PET-OMAD-S (machine-learned potential) gives Y2Sc3N5 (space group R-3m) (-3% uniaxial strain along [0001], other dimensions held) an elastic strain energy of 13.59 meV atom⁻¹ and an applied uniaxial stress (σ > 0 for tension) of -11.73 GPa.
LDA gives Ca2CdSnCl8 (space group P4mm) a conduction-band effective mass of 0.43 m_0.
PBE predicts that ordered Hf0.75Zr0.25O2 (space group Amm2) (-0.75% biaxial strain in the (001) plane) (remark: doubtful) has a hole conductivity effective mass (directional harmonic mean) of 1.242 m_0.
LDA gives CsBiO3 (space group Pm-3m) a mean atomic volume of 16 Å^3/atom.
PBE gives HfSn3O8 (space group P2/m) a conduction-band effective mass of 0.22 m_0.
LDA gives ordered Mg0.75Zn0.25O (space group Pm-3m) a mean atomic volume of 9 Å^3/atom.
PBE+U gives Sr2ScCrO5 (space group Ima2) a maximum spin magnetic moment on a single atom of 2.870 Bohr magnetons.
r2SCAN predicts that K2BiAsSnS6 (space group P3) (+1% biaxial strain in the (0001) plane) has a unit-cell edge length a of 6.897 Å, a c of 7.351 Å, a mass per unit volume of 3.691 g cm⁻³, a mean NN distance of 2.574 Å, a minimum first-shell distance around As of 2.301 Å and a d_max from As to its first coordination shell of 2.301 Å.
PBE gives Na2TeCl3Br3 (space group R3m) a calculated minimum direct energy gap of 2.308 eV.
As measured, unstrained Fe2S3 (phase not stated) has a density of 4.3 g/cm³ (given as specific gravity). PBEsol gives Fe2S3 (space group R-3c) (-3% uniaxial strain along [0001]) a unit-cell edge length a of 5.807 Å, a c of 13.30 Å, a mass per unit volume of 5.331 g cm⁻³, a mean NN distance of 2.206 Å, a minimum first-shell distance around S of 2.206 Å and a d_max from S to its first coordination shell of 2.229 Å.
revPBE predicts that MgCdZnO3 (space group P3m1) has a formation enthalpy of -1.7 eV atom⁻¹.
In the lab, CoAl2O4 (Fd-3m) shows an ordered moment of 1.9 μB (spinel, for Co, collinear, along [001]). HSE06 predicts that CoAl2O4 (space group Fd-3m) (remark: not the ground state) has a maximum spin magnetic moment on a single atom of 2.506 Bohr magnetons.
PBEsol gives LiBeSb (space group P63mc) a lowest optical phonon frequency at Γ (imaginary shown as negative) of 93.76 1/cm.
r2SCAN predicts that Sn5Ge7 (space group C2) has a formation enthalpy of 0.2 eV atom⁻¹.
PBE predicts that Ge5Si9 (space group C2) (+1.6% biaxial strain in the (001) plane) has a d_max from Si to its first coordination shell of 2.461 Å and an out-of-plane strain ε_⊥ for the (001) orientation of -0.881 %.
PBE predicts that SiSbAsO7 (space group P63) (at 20 GPa) has a mean atomic volume of 11 Å^3/atom.
PBE+D3(BJ) gives W4SeS7 (space group Cm) (-2.4% biaxial strain in the (100) plane) a hole conductivity effective mass (directional harmonic mean) of 0.779 m_0, an elastic strain energy of 20.16 meV atom⁻¹ and a ⟨σ_∥⟩ (tension positive) of -7.723 GPa.
r2SCAN+D3(BJ)-ATM predicts that La4N2S3 (space group Pnnm) has a calculated bandgap energy of 1.4 eV.
PBEsol predicts that ordered Mg0.5Zn0.5GeO3 (space group R3) has a unit-cell edge length a of 4.976 Å, a c of 13.84 Å, a mass per unit volume of 5.554 g cm⁻³, a mean NN distance of 1.909 Å, a minimum first-shell distance around Ge of 1.874 Å and a d_max from Ge to its first coordination shell of 1.965 Å.
LDA predicts that ordered Si0.5Ge0.25Sn0.25 (space group P-4m2) (+2% biaxial strain in the (001) plane, other dimensions held) has an elastic strain energy of 9.391 meV atom⁻¹ and a ⟨σ_∥⟩ (tension positive) of 3.078 GPa.
LDA gives Nb4VSi (space group P4/mcc) a calculated bandgap energy of 0.0 eV.
PBEsol gives ordered Cd0.5Zn0.5O (space group P3m1) (-2% uniaxial strain along [0001]) a mean strain normal to the load axis of 0.857 %.
SevenNet-l3i5 (machine-learned potential) predicts that Sr-fresnoite (Sr2TiSi2O8) has a formation enthalpy of -3.0 eV atom⁻¹.
r2SCAN gives RhCuAl2 (space group P4/mmm) a mass per unit volume of 6.991 g cm⁻³, a mean NN distance of 2.570 Å, a unit-cell edge length a of 2.967 Å, a c of 5.946 Å and an average Cu-site bond length (8 nearest neighbors) of 2.568 Å.